At the PBEsol level, Ca2Ir4LiSi3 (P-4m2) (remark: without LO-TO splitting) shows a highest zone-center phonon of 465 cm⁻¹.
At the GFN1-xTB (tight binding) level, Ir8Ni (I4/mmm) (remark: without LO-TO splitting) shows a highest zone-center phonon of 156 cm⁻¹.
At the HSE06 level, ScNiZnAl (F-43m) (remark: without LO-TO splitting) shows a highest zone-center phonon of 285 cm⁻¹.
According to PET-MAD-S 1.6 (machine-learned potential), Ge2PbC2 (Ima2) (remark: without LO-TO splitting) has a highest zone-center phonon of 1171 cm⁻¹.
According to MACE-MPA-0 (machine-learned potential), Tl5AuO2Se (P4/mmm) (remark: without LO-TO splitting) has a highest zone-center phonon of 504 cm⁻¹.
According to HSE06, ZnSnGePAs (P1) (remark: without LO-TO splitting) has a highest zone-center phonon of 337 cm⁻¹.
At the SevenNet-0 (machine-learned potential) level, Cs2Sr2AsSb (P4mm) (remark: doubtful: it relaxed to a cell whose proportions differ from the given one's by over 8%; without LO-TO splitting) shows a highest zone-center phonon of 122 cm⁻¹.
According to PBEsol, U3Fe2NiAl3 (P-62m) (remark: doubtful; without LO-TO splitting) has a highest zone-center phonon of 408 cm⁻¹.